Calculated properties

TASK gives nitrogen on the oxygen site near the Al2O3/Al0.25Ga0.75N(0001) interface (Al0.25Ga0.75N(0001)/a-Al2O3, Ga face, interface 1, 4.7 Å into a-Al2O3, site coordinated by 3 Al) (remark: one site in one model; shallow levels aren't counted; includes a wider rearrangement of the stack) a stable charge with the Fermi level at the VBM of Al0.25Ga0.75N of 2 e and a stable charge with the Fermi level at the CBM of Al0.25Ga0.75N of -1 e.
optB88-vdW//rev-vdW-DF2 predicts that the elementary step SiH2I2* → SiH2I* + I* on the Si termination of tetragonal WSi2(112) at 6.4 nm⁻² Br precoverage (supercell area of 1.24 nm²) (remark: the same calculation in rev-vdW-DF2 missed its lab check on clean surfaces' barriers; the surface itself rearranges; the layer has a lower arrangement that the search missed; the layer rearranges into a higher form than its reference, and a lower one may exist) has an activation barrier from the adsorbed reactant of 1.91 eV.
PBEsol predicts that a single Ru adatom on Mn-substituted Ta(110) (Mn in 1/4 of the top layer) (remark: the clean slab's structure differs between functionals; the added element's arrangement is assumed) has an energy change on exchange with a surface atom of -0.079 eV.
PBEsol ΔSCF on r²SCAN+rVV10 geometries predicts that a C atom (bonded to O and Co; one of 2 alike) of intact adsorbed Co2(CO)8 on pristine Cu(111) (areal coverage of 1.14 per square nanometer) (remark: not checked against measurements; at best metastable, as a reacted form is lower; a charge-transfer final state, so the main line may lie higher) has a core-level C 1s binding-energy shift (relative to C bonded to O and Co in gaseous Co2(CO)8, a mean over 6 such atoms, after adding the adsorbate-free surface's work function) of -2.18 eV.
DLPNO-CCSD(T)/CBS//B3LYP-D4 plus ωB97M-V/SMD solvation with no outer waters and a literature proton hydration energy predicts that the aqueous protolytic equilibrium [Sc(C2HO4)(H2O)5]²⁺ ⇄ [Sc(C2O4)(H2O)5]⁺ + H⁺ (ligand, in any protonation state: oxalate) (remark: the same calculation in ωB97M-V/SMD missed its lab check; the method's mean absolute error on like measurements is 4.4 log units) has a pKa at 25 °C of -5.0.
rev-vdW-DF2 predicts that CH3CH2I adsorbed on Mo(110) precovered with 1.1 PhMe per nm² (supercell area of 1.75 nm²) (remark: this method missed its lab check on clean surfaces; the clean surface's cell may differ in width) has a change in adsorption energy from the clean surface (positive if weaker) of 0.10 eV.
r2SCAN gives AlN in the flat-layer P6_3/mmc-type hexagonal structure (planarity imposed), with Zn on 8.33% and Zr on 8.33% of cation sites (pinned to the wurtzite polymorph's (0001) surface mesh, biaxial in-plane strain of 0%, cation disorder from a single Al40Zn4Zr4N48 SQS) (remark: the same calculation in HSE06 missed its lab check) a theoretical band gap (counting any defect levels) of 2.2 eV.
r²SCAN+rVV10 on rescaled rev-vdW-DF2 geometries gives N out-diffusion at the Ni/Si-terminated NiSi(010) surface (cell convention b < a < c, the least tightly bound atom in a 10.4 N/nm² overlayer (6 per cell), the others kept adsorbed, most stable site with 2.15 Å ≤ d ≤ 4.3 Å → most stable site with d ≤ 2.15 Å, d the depth) (remark: not checked against measurements; a whole plane shifted sideways, so it may depend on the slab's size; not the effective barrier, as the route passes a lower minimum that would trap the atom) an energy of the saddle point relative to the starting site (without zero-point energy) of 1.01 eV.
rev-vdW-DF2 gives atomic Cl adsorbed on Si-terminated PtSi(011) (axes b < a < c) precovered with 7.6 Pt per nm² (supercell area of 1.58 nm²) (remark: the surface itself rearranges; the layer has a lower arrangement that the search missed) a shortest bond from adsorbate Cl to surface Si of 2.07 Å.
HISS predicts that an O vacancy near the interface of HfO2 on GaN(0001) (1.9 Å into the amorphous HfO2 from interface 2, the N face, (000-1), of GaN against HfO2, at a site bonded to 2 Hf) (remark: one site in one model; shallow levels aren't counted; a nearby site is lower; a lower state of another sort isn't counted; includes a wider rearrangement of the stack; a lower structure may be missing) has a stable charge with the Fermi level at the VBM of GaN of 2 e and a stable charge with the Fermi level at the CBM of GaN of -1 e.
transition-state theory on ωB97M-V//r²SCAN+rVV10 predicts that the ligand transfer F* + CCl4 → Cl* + CFCl3, which hands Cl to a top Hf atom (originally bonded to 6 F) on amorphous HfF4 (1.39 nm² cell) (remark: r2SCAN+rVV10 missed its lab check on barriers; one site of one small amorphous model; the saddle may be that of another motion) has a log10 of the rate of crossing the barrier in s⁻¹ (from the gas at 1 Torr, per free site, 150 °C) of -2.5, a log10 of the rate of crossing the barrier in s⁻¹ (from the gas at 1 Torr, per free site, 250 °C) of -1.8, a log10 of the rate of crossing the barrier in s⁻¹ (from the gas at 1 Torr, per free site, 350 °C) of -1.2, a log10 of the rate constant of crossing the barrier in s⁻¹ (from the adsorbed state, 150 °C) of 3.3, a log10 of the rate constant of crossing the barrier in s⁻¹ (from the adsorbed state, 250 °C) of 5.0 and a log10 of the rate constant of crossing the barrier in s⁻¹ (from the adsorbed state, 350 °C) of 6.2.
LC-ωPBE-D3(BJ)/SMD//B3LYP-D4 gives the aqueous cleavage of the Si-Sb bond of Si(OH)3-SbH2 (a cluster model of antimony-doped silicon) by water (3 further explicit waters, in pure water, associative path) (remark: this method missed its lab check) a Gibbs energy of the product complex relative to the separated reactants (25 °C) of -63.4 kJ/mol.
RPBE on r²SCAN+rVV10 geometries predicts that the Pd(001)/wz-AlN(0001)/Pd(001) heterostructure under short-circuit conditions (film thickness 8 cation planes, face-centered cubic palladium strained in-plane to match the film, atomically sharp interfaces, single-domain state) (remark: the same calculation in HSE06 missed its lab check) has an electron barrier (interface that the polarization points away from) of 3.17 eV, an electron barrier (interface that the polarization points toward) of 2.72 eV, a hole barrier (interface that the polarization points away from) of 1.15 eV and a hole barrier (interface that the polarization points toward) of 1.61 eV.
DD-r²SCAN predicts that a P-for-C substitution paired with a H interstitial in 4H-silicon carbide (k-type C site, M = 0 μB (q = +2), M = 1 μB (q = +1), metastable structure at q = +1) (remark: one charge is never the lowest (negative U); it has rearranged away from the named sites; the pair isn't bound at some charges) has a transition level above valence band (+2/+1) of 2.79 eV and a transition level below conduction band (+2/+1) of 0.71 eV.
DD-r²SCAN predicts that an Y-for-Hf substitution paired with a vacant O site in ordered Hf0.5Zr0.5O2 (space group Pc) (alloy with ordered site occupancies, energetically preferred defect structure taken separately for each charge) (remark: not checked against measurements) has a relaxation volume (charge +1, Fermi level at the valence band top) of 5.5 Å³, a relaxation volume (charge +1, Fermi level at the conduction band bottom) of 7.7 Å³, a slope of the formation energy with tensile biaxial strain in the (001) plane (charge +1, Fermi level at the valence band top) of -59 meV/% and a slope of the formation energy with tensile strain under uniaxial stress along [100] (charge +1, Fermi level at the valence band top) of -33 meV/%.
rev-vdW-DF2 predicts that the band of the O-H stretch of OH bonded to Hf and O (one mode per cell) at the reacting site after the step O-HfCl3* + H2O2 → O-HfCl2(OOH)* + HCl (earlier: HfCl4 binds at O-H and loses Cl as HCl) on alpha-cristobalite SiO2 (101) surface carrying 4.9 × 10¹⁴ single silanols/cm² (1.6 nm² surface cell) (remark: such values missed their lab check in r2SCAN+rVV10; the product may have lower forms) has a harmonic wavenumber of 3516 cm-1.
HSE06 predicts that oxygen interstitial close to the amorphous HfO2/amorphous In3GaZn2O8 interface (charge-dependent bonding (0: 2 Hf + 1 O, -2: 3 Hf), 5.1 Å within a-HfO2 from interface 1) (remark: one site in one model; shallow levels aren't counted) has a stable charge with the Fermi level at the VBM of amorphous In3GaZn2O8 of 0.00 e and a stable charge with the Fermi level at the CBM of amorphous In3GaZn2O8 of -2 e.
PBEsol predicts that a stepped Rh(100) surface with a single Zr adatom at a close-packed step has a distance to the nearest Rh atom (at the step's foot) of 2.54 Å, a Bader charge (at the step's foot) of 1.40 e and a magnitude of its Hirshfeld spin moment (at the step's foot) of 0.00 μB.
r2SCAN predicts that polar orthorhombic (Pca21) ZrO2 with V on 6.25% of the cation sites and N on 3.12% of the anion sites (stress-free, one quasi-random Zr30V2O62N2 cell, single domain, axis 1 the long one and 3 along the polarization as counted from fluorite) (remark: not checked against measurements) has an elastic constant C44 of 79 GPa, an elastic constant C55 of 66 GPa and an elastic constant C66 of 104 GPa.
RPBE gives N diffusion along the coincidence interface of Cu(111) with Ta-terminated trigonal Ta2N(0001) (coincidence-site match of 13:9 surface cells, θ = 13.9°, Ta2N strain -1.2%, -1.2%) (remark: the same calculation in r2SCAN missed its lab check; an idealized interface; some host atoms leave their sites in the lowest form) a segregation energy from its most stable site in bulk Cu (negative if bound) of -2.52 eV.
RPBE//rev-vdW-DF2 gives CH3CH2O/Ir(111) (methylcyclopentadienyl precoverage 1.9 nm⁻²) (supercell area of 1.61 nm²) (remark: the same calculation in rev-vdW-DF2 missed its lab check on clean surfaces; the clean surface's cell may differ in width) a change in adsorption energy from the clean surface (positive if weaker) of 0.09 eV.
r2SCAN predicts that an O atom (bonded to 1 In, 1 Ga and 2 Zn; 2.91 Å from the defect) at an O vacancy (charge +2; the missing O was bonded to 1 In, 2 Ga and 1 Zn; nearest metals In at 2.1 Å, Zn at 2.3 Å, Ga at 2.4 Å, Ga at 2.4 Å and In at 2.8 Å) in non-crystalline In–Ga–Zn oxide with [In]:[Ga]:[Zn] = 1:3:2 (remark: not checked against measurements; a learned potential made the glass; without the cell's charged background, about 0.2 eV higher per unit of positive charge; with the core hole its sign may differ) has an initial-state O 1s binding-energy shift (relative to its element's mean in the defect-free film) of 0.32 eV and an initial-state O 1s binding-energy shift (relative to the same atom without the defect) of 0.39 eV.
HISS gives a C-for-Si substitution in beta-silicon nitride (overall spin moment 1 μB when the defect charge is -1, 0 μB when it is -2) (remark: one charge is never the lowest (negative U)) a mass-weighted displacement ΔQ between the charge states (-1/-2) of 2.31 amu^½ Å and a largest displacement of an atom between the charge states (-1/-2) of 0.40 Å.
r²SCAN+rVV10 predicts that Hf0.5Zr0.5O2 in the tetragonal P42/nmc structure with Al replacing 12.5% of the cations, charge-balanced by vacancies on 3.12% of the O sites (on a (001) polar-phase template at -2% epitaxial strain, in its own energetically favored orientation, one Hf14Zr14Al4O62 quasirandom configuration) (remark: the tetragonal cell is distorted, and is tetragonal only on average) has a mean Bader charge of Hf of 2.73 e.